Relaxed structures from a DFT study of C on O's site next to Mg on Hf's site in HfO2 (Pca21); at a 3-fold site of O

They can include metastable forms, forms that only their symmetry keeps from distorting, and reference structures, such as a clean host or a free molecule. Many lattices were held, and may come from another functional. Learned potentials proposed many of the starting structures, and made any amorphous part.

A supercell with the defect (1 C, 31 Hf, 1 Mg and 63 O atoms, charge +1, net moment 1 μB), relaxed in r2SCAN:
96
Lattice="10.4922 0 0 0 5.0301 10.1176 5.2461 -10.0602 0" pbc="T T T"
Hf 8.052 -6.198 0.019
Hf 5.422 -3.851 0.001
Hf 10.681 -3.872 0.039
Hf 8.051 -1.196 0.027
O 6.639 -0.169 1.245
O 4.016 0.242 1.203
O 6.646 -5.197 1.255
O 11.913 -5.226 1.291
O 4.023 -4.828 1.257
O 9.284 -4.827 1.289
O 1.407 -0.193 1.255
O 9.27 0.207 1.272
O 5.968 -7.875 1.784
O 11.198 -7.877 1.798
O 13.84 -7.202 1.787
O 8.581 -7.168 1.851
O 11.247 -2.86 1.898
O 5.924 -2.847 1.854
O 8.565 -2.159 1.854
O 3.37 -2.129 1.857
Hf 5.101 -1.045 2.408
Hf 5.09 -6.206 2.522
Hf 7.684 -3.859 2.54
Hf 13.018 -3.858 2.503
Hf 10.335 -1.148 2.53
Hf 2.454 1.17 2.533
Hf 7.703 1.19 2.53
Hf 10.338 -6.178 2.561
O 3.919 0.161 3.732
O 6.511 -5.292 3.788
O 11.742 -5.083 3.825
O 3.889 -4.855 3.781
O 9.084 -4.814 3.82
O 6.451 -0.23 3.786
O 1.152 -0.109 3.751
O 9.053 0.176 3.8
O 12.398 -7.883 4.325
O 15.038 -7.205 4.326
O 7.063 -2.845 4.34
O 9.823 -7.172 4.369
O 9.867 -2.167 4.374
O 1.963 2.117 4.39
O 12.906 -2.769 4.522
Mg 2.628 -0.705 5.027
Hf 8.056 -6.232 5.063
Hf 13.305 -6.224 5.07
Hf 5.469 -3.983 5.119
Hf 10.625 -3.874 5.143
Hf 8.043 -1.185 5.051
Hf 5.389 1.138 5.051
Hf 10.632 1.163 5.078
C 3.624 -2.669 5.207
O 11.899 -5.255 6.334
O 6.662 -5.238 6.342
O 9.282 -4.851 6.325
O 6.633 -0.215 6.299
O 3.994 0.219 6.335
O 9.226 0.188 6.322
O 14.53 -4.939 6.371
O 11.815 -0.164 6.368
O 3.363 -2.309 6.558
O 8.588 -2.187 6.847
O 5.944 -2.861 6.873
O 11.203 -2.894 6.918
O 5.938 2.134 6.891
O 0.695 2.176 6.886
O 8.564 2.825 6.881
O 3.313 2.875 6.909
Hf 10.315 -6.24 7.602
Hf 15.568 -6.244 7.64
Hf 12.927 -3.942 7.613
Hf 7.694 -3.843 7.609
Hf 10.33 -1.151 7.573
Hf 5.086 -1.132 7.552
Hf 7.69 1.149 7.589
Hf 2.433 1.16 7.588
O 9.087 -4.837 8.835
O 6.454 -0.207 8.838
O 3.84 0.18 8.849
O 6.459 -5.214 8.862
O 11.715 -5.236 8.853
O 14.32 -4.865 8.88
O 11.714 -0.2 8.884
O 9.097 0.199 8.863
O 4.493 -2.201 9.29
O 7.165 -2.853 9.409
O 12.418 -2.854 9.357
O 9.781 -2.15 9.4
O 1.927 2.16 9.437
O 7.172 2.15 9.425
O 4.553 2.88 9.436
O 9.801 2.857 9.462
Hf 5.408 -3.847 10.111
Hf 10.665 -3.819 10.074
Hf 13.283 -1.17 10.111
Hf 2.784 3.87 10.11

A supercell with the defect (1 C, 31 Hf, 1 Mg and 63 O atoms, charge +1, net moment 1 μB), relaxed in HSE06:
96
Lattice="10.4922 0 0 0 5.0301 10.1176 5.2461 -10.0602 0" pbc="T T T"
Hf 5.405 -8.871 0.001
Hf 8.052 -6.202 0.026
Hf 10.682 -3.867 0.048
Hf 5.423 -3.845 0.01
Hf 2.782 -1.163 0
Hf 8.05 -1.201 0.033
O 6.648 -0.16 1.25
O 4.03 0.233 1.202
O 6.657 -5.185 1.258
O 11.926 -5.216 1.293
O 4.032 -4.834 1.261
O 9.297 -4.838 1.292
O 1.419 -0.181 1.26
O 9.281 0.196 1.275
O 5.975 -7.864 1.774
O 11.207 -7.865 1.785
O 8.59 -7.178 1.839
O 13.848 -7.213 1.772
O 5.935 -2.834 1.838
O 8.576 -2.171 1.841
O 3.383 -2.137 1.846
O 11.26 -2.847 1.885
Hf 5.105 -1.04 2.408
Hf 5.088 -6.208 2.529
Hf 7.683 -3.855 2.547
Hf 13.023 -3.855 2.507
Hf 10.334 -1.151 2.536
Hf 2.453 1.175 2.54
Hf 7.704 1.196 2.537
Hf 10.339 -6.181 2.567
O 3.913 0.161 3.729
O 6.5 -5.285 3.792
O 11.728 -5.063 3.826
O 3.879 -4.869 3.782
O 9.07 -4.827 3.823
O 6.442 -0.216 3.788
O 1.14 -0.099 3.754
O 9.041 0.164 3.802
O 12.388 -7.867 4.31
O 15.028 -7.218 4.314
O 7.055 -2.837 4.328
O 9.813 -7.179 4.359
O 9.86 -2.18 4.361
O 1.953 2.126 4.378
O 12.94 -2.755 4.509
Mg 2.627 -0.705 5.032
Hf 8.051 -6.236 5.069
Hf 13.307 -6.227 5.078
Hf 5.47 -3.981 5.13
Hf 8.039 -1.189 5.058
Hf 5.386 1.142 5.057
Hf 10.63 1.166 5.086
Hf 10.611 -3.879 5.154
C 3.633 -2.68 5.211
O 6.674 -5.226 6.348
O 11.907 -5.246 6.335
O 9.289 -4.865 6.33
O 6.641 -0.206 6.301
O 4.004 0.214 6.342
O 9.233 0.177 6.324
O 14.541 -4.952 6.375
O 11.818 -0.151 6.376
O 3.368 -2.321 6.546
O 8.596 -2.2 6.833
O 5.951 -2.852 6.867
O 11.207 -2.886 6.903
O 5.945 2.144 6.878
O 0.702 2.19 6.874
O 8.572 2.813 6.867
O 3.319 2.863 6.897
Hf 10.311 -6.247 7.609
Hf 15.567 -6.247 7.648
Hf 12.922 -3.94 7.618
Hf 7.691 -3.838 7.619
Hf 10.329 -1.153 7.577
Hf 5.087 -1.133 7.559
Hf 2.432 1.164 7.595
Hf 7.688 1.152 7.594
O 9.07 -4.85 8.837
O 6.44 -0.195 8.84
O 6.443 -5.203 8.868
O 11.7 -5.222 8.853
O 14.304 -4.876 8.883
O 11.7 -0.19 8.889
O 3.826 0.169 8.852
O 9.082 0.187 8.865
O 12.407 -2.843 9.343
O 4.485 -2.21 9.28
O 7.156 -2.842 9.401
O 9.77 -2.162 9.386
O 1.916 2.172 9.424
O 7.161 2.163 9.409
O 4.542 2.868 9.423
O 9.789 2.845 9.45
Hf 10.664 -3.813 10.079
Hf 13.281 -1.174 10.115

A supercell with the defect (1 C, 31 Hf, 1 Mg and 63 O atoms, charge +1, net moment 1 μB), relaxed in PBEsol:
96
Lattice="10.4922 0 0 0 5.0301 10.1176 5.2461 -10.0602 0" pbc="T T T"
Hf 8.054 -6.197 0.018
Hf 10.682 -3.872 0.039
Hf 8.053 -1.197 0.027
O 6.639 -0.169 1.249
O 4.014 0.243 1.207
O 6.644 -5.197 1.257
O 11.912 -5.23 1.295
O 4.023 -4.826 1.259
O 9.283 -4.825 1.295
O 1.406 -0.193 1.259
O 9.27 0.209 1.277
O 5.97 -7.874 1.779
O 11.198 -7.878 1.796
O 8.582 -7.166 1.85
O 13.841 -7.201 1.783
O 5.927 -2.848 1.849
O 11.248 -2.86 1.893
O 8.567 -2.157 1.852
O 3.369 -2.126 1.856
Hf 5.101 -1.045 2.412
Hf 5.089 -6.202 2.519
Hf 7.683 -3.86 2.537
Hf 13.019 -3.86 2.497
Hf 10.334 -1.146 2.526
Hf 2.453 1.171 2.529
Hf 7.702 1.19 2.527
Hf 10.338 -6.178 2.561
O 3.925 0.171 3.734
O 6.513 -5.295 3.789
O 11.743 -5.08 3.83
O 3.889 -4.855 3.783
O 9.085 -4.813 3.825
O 6.457 -0.23 3.79
O 1.15 -0.107 3.752
O 9.055 0.179 3.805
O 12.397 -7.881 4.322
O 15.038 -7.202 4.323
O 7.074 -2.848 4.336
O 9.824 -7.168 4.37
O 9.871 -2.165 4.371
O 1.963 2.114 4.388
O 12.917 -2.776 4.516
Hf 8.047 -1.185 5.048
Mg 2.632 -0.697 5.028
Hf 5.394 1.139 5.049
Hf 8.053 -6.231 5.061
Hf 13.307 -6.22 5.066
Hf 5.469 -3.975 5.112
Hf 10.617 -3.877 5.144
Hf 10.631 1.165 5.076
C 3.617 -2.699 5.213
O 11.892 -5.259 6.338
O 6.657 -5.238 6.347
O 9.275 -4.85 6.332
O 6.637 -0.213 6.302
O 3.997 0.222 6.344
O 9.227 0.189 6.327
O 14.523 -4.933 6.377
O 11.812 -0.163 6.376
O 3.361 -2.309 6.542
O 8.591 -2.187 6.845
O 5.943 -2.858 6.868
O 11.203 -2.896 6.916
O 5.939 2.133 6.891
O 0.696 2.178 6.883
O 8.566 2.828 6.875
O 3.311 2.876 6.907
Hf 10.311 -6.241 7.6
Hf 15.567 -6.24 7.636
Hf 12.921 -3.95 7.614
Hf 7.69 -3.844 7.605
Hf 10.328 -1.151 7.573
Hf 5.091 -1.127 7.553
Hf 2.431 1.162 7.59
Hf 7.691 1.15 7.587
O 9.087 -4.834 8.839
O 6.457 -0.208 8.842
O 6.459 -5.214 8.867
O 11.716 -5.239 8.858
O 14.32 -4.863 8.887
O 11.715 -0.201 8.889
O 3.843 0.182 8.855
O 9.099 0.201 8.869
O 4.49 -2.201 9.282
O 7.163 -2.852 9.405
O 12.416 -2.855 9.353
O 9.78 -2.149 9.399
O 7.173 2.149 9.421
O 1.927 2.159 9.435
O 4.552 2.883 9.434
O 9.8 2.858 9.458
Hf 5.408 -3.846 10.109
Hf 10.665 -3.821 10.074
Hf 13.284 -1.171 10.109
Hf 5.425 1.18 10.116
Hf 2.786 3.871 10.11

A supercell with the defect (1 C, 31 Hf, 1 Mg and 63 O atoms, charge +1, net moment 1 μB), relaxed in RPBE:
96
Lattice="10.4922 0 0 0 5.0301 10.1176 5.2461 -10.0602 0" pbc="T T T"
Hf 8.053 -6.195 0.011
Hf 10.681 -3.875 0.029
Hf 8.054 -1.192 0.019
O 6.63 -5.213 1.249
O 4.01 -4.819 1.248
O 1.392 -0.209 1.247
O 6.625 -0.185 1.24
O 4 0.255 1.204
O 11.897 -5.244 1.286
O 9.267 -4.811 1.285
O 9.256 0.222 1.266
O 5.956 -7.892 1.798
O 11.183 -7.895 1.817
O 13.825 -7.188 1.805
O 8.565 -7.15 1.873
O 5.898 -2.874 1.885
O 11.226 -2.881 1.916
O 3.347 -2.112 1.872
O 8.546 -2.138 1.874
Hf 5.093 -1.056 2.413
Hf 5.091 -6.203 2.513
Hf 7.683 -3.862 2.529
Hf 13.014 -3.858 2.491
Hf 10.335 -1.146 2.518
Hf 2.455 1.165 2.525
Hf 7.699 1.184 2.522
Hf 10.337 -6.176 2.554
O 1.166 -0.125 3.744
O 3.931 0.167 3.734
O 6.526 -5.304 3.781
O 11.759 -5.1 3.823
O 3.9 -4.839 3.772
O 9.1 -4.794 3.816
O 6.462 -0.25 3.786
O 9.068 0.193 3.796
O 15.057 -7.186 4.346
O 7.166 2.158 4.344
O 9.842 -7.152 4.391
O 7.078 -2.854 4.352
O 9.882 -2.146 4.392
O 1.983 2.096 4.412
O 12.892 -2.774 4.52
Hf 8.049 -1.182 5.042
Mg 2.636 -0.701 5.018
Hf 5.392 1.137 5.045
Hf 8.055 -6.227 5.055
Hf 13.306 -6.22 5.058
Hf 5.463 -3.97 5.098
Hf 10.631 -3.87 5.129
Hf 10.636 1.159 5.068
C 3.617 -2.668 5.199
O 6.643 -5.251 6.333
O 11.884 -5.267 6.329
O 9.267 -4.83 6.319
O 6.626 -0.225 6.294
O 3.983 0.231 6.33
O 9.217 0.205 6.318
O 14.515 -4.921 6.364
O 11.811 -0.183 6.36
O 3.356 -2.288 6.548
O 5.931 -2.871 6.88
O 11.197 -2.906 6.932
O 8.577 -2.168 6.865
O 5.923 2.117 6.915
O 0.681 2.156 6.905
O 8.548 2.847 6.901
O 3.296 2.898 6.931
Hf 5.087 -1.128 7.543
Hf 10.316 -6.234 7.592
Hf 15.569 -6.237 7.626
Hf 12.93 -3.946 7.604
Hf 7.693 -3.846 7.594
Hf 10.331 -1.149 7.566
Hf 7.692 1.149 7.584
Hf 2.434 1.159 7.579
O 11.736 -5.255 8.849
O 9.106 -4.818 8.83
O 6.472 -0.225 8.835
O 3.858 0.195 8.844
O 6.477 -5.228 8.853
O 14.339 -4.848 8.874
O 11.732 -0.216 8.876
O 9.115 0.215 8.859
O 4.502 -2.189 9.297
O 7.179 -2.869 9.421
O 12.432 -2.87 9.369
O 9.799 -2.132 9.421
O 1.947 2.138 9.459
O 7.191 2.128 9.451
O 4.573 2.902 9.456
O 9.82 2.877 9.479
Hf 5.411 -3.85 10.101
Hf 10.666 -3.826 10.068
Hf 13.285 -1.169 10.105
Hf 5.422 1.175 10.109
Hf 2.787 3.872 10.1
